{"compound": "La2IrAuZn4", "space_group": "Amm2", "method": "DFT (r2SCAN)", "interband ε2 (0.5 eV)": 67, "interband ε2 (0.75 eV)": 40, "interband ε2 (1 eV)": 31, "interband ε2 (1.25 eV)": 28, "interband ε2 (1.5 eV)": 24, "interband ε2 (2 eV)": 21}
{"compound": "Ca4SbAs2", "space_group": "No. 122", "system": "121Sb Mössbauer spectrum", "method": "r2SCAN+rVV10", "isomer shift against InSb (Sb) [mm/s]": 1.02, "quadrupole coupling (Sb) [mm/s]": -2.79, "field gradient Vzz (Sb) [×10²¹ V/m²]": 6.37, "field gradient's asymmetry (Sb)": 0.00}
{"compound": "Ru6PdP4", "space_group": "No. 187", "method": "DFT (r2SCAN)", "formation energy [eV/atom]": -0.4}
{"compound": "PrFe4P12", "space_group": "No. 204", "method": "DFT (r2SCAN)", "plasma frequency [eV]": 1.58, "rms Fermi velocity [×10⁵ m/s]": 1.72, "resistivity times mean free path [×10⁻¹⁶ Ω m²]": 39.0}
{"compound": "Tb4FeGa6Ge6", "space_group": "No. 229", "method": "DFT (r2SCAN)", "electrons per atom (filled shells, Ga 4p)": 1.9, "band centre from the Fermi level (filled shells, Ga 4p) [eV]": -4.15, "electrons per atom (filled shells, Ge 4s)": 1.4, "band centre from the Fermi level (filled shells, Ge 4s) [eV]": -8.69, "electrons per atom (filled shells, Ge 4p)": 2.7, "band centre from the Fermi level (filled shells, Ge 4p) [eV]": -3.45}
{"compound": "NaAg2YCl6", "space_group": "No. 146", "method": "r2SCAN+rVV10", "electron density of states mass [m_e]": 0.44, "effective density of conduction states at 300 K [per cm³]": 7.4e+18, "distance to the next conduction band [eV]": 0.91, "hole mass [m_e]": 2.4, "hole density of states mass [m_e]": 11, "effective density of valence states at 300 K [per cm³]": 8.7e+20}
{"compound": "K2Na2P4O12·2H2O", "space_group": "No. 2", "method": "DFT (r2SCAN)", "distance to the next valence band [eV]": 0.00}
{"compound": "C28H34CdN6O10", "space_group": "No. 2", "method": "r2SCAN+rVV10", "nearest neighbours (N–Cd) [Å]": 2.30}
{"compound": "CaPtSbO6", "space_group": "No. 163", "method": "DFT (r2SCAN)", "quadrupole coupling size (Sb) [MHz]": 97.5, "highest NQR line (Sb) [MHz]": 29.2, "field gradient Vzz (O) [×10²¹ V/m²]": -9.62, "field gradient's asymmetry (O)": 0.94, "quadrupole coupling size (O) [MHz]": 5.96, "highest NQR line (O) [MHz]": 1.59}
{"compound": "cupric sulfate", "space_group": "No. 15", "method": "r2SCAN shifted to the HSE06 gap", "refractive index at long wavelengths": 1.68, "electronic permittivity": 2.84, "refractive index at 589 nm": 1.71, "birefringence at long wavelengths": 0.105, "birefringence at 589 nm": 0.115, "Abbe number": 31, "experiment": "CuSO4 (Pnma): refractive index 1.733 (at 589 nm, 298 K)"}
{"compound": "Ni6ZnIn", "space_group": "P4/mmm", "method": "DFT (r2SCAN)", "elastic constant (C11) [GPa]": 306, "elastic constant (C12) [GPa]": 84.5, "elastic constant (C13) [GPa]": 157, "elastic constant (C33) [GPa]": 230, "elastic constant (C44) [GPa]": 117, "elastic constant (C66) [GPa]": 39.9}
{"compound": "La2NiPt3Zn4", "space_group": "No. 115", "method": "DFT (r2SCAN)", "electrons per atom (filled shells, La 5d)": 2.3, "band centre from the Fermi level (filled shells, La 5d) [eV]": -2.88, "electrons per atom (filled shells, La 4f)": 0.2, "band centre from the Fermi level (filled shells, La 4f) [eV]": -2.20, "electrons per atom (filled shells, Ni 3d)": 9.0, "band centre from the Fermi level (filled shells, Ni 3d) [eV]": -1.56}
{"compound": "InNb2F11", "space_group": "No. 72", "method": "DFT (r2SCAN)", "theoretical band gap [eV]": 2.6}
{"compound": "jimboite (manganese orthoborate)", "method": "r2SCAN+U shifted to the HSE06 gap", "onset of direct absorption at 1 per μm [eV]": 5.13, "theoretical onset above band gap [eV]": 0.93, "onset of direct absorption at 10 per μm [eV]": 5.95, "direct absorption at 589 nm [per μm]": 0.00, "efficiency of an ideal solar cell 0.5 μm thick by direct absorption [%]": 0.0}
{"compound": "MnPd4PtP", "space_group": "No. 123", "method": "DFT (r2SCAN)", "log moment slope with log volume": 0.20, "hydrostatic bulk modulus [GPa]": 182}
{"compound": "La2NiIr3Ge4", "space_group": "No. 115", "method": "DFT (r2SCAN)", "sizes of spin moments (with spin-orbit coupling, Ni) [μB]": 0.45}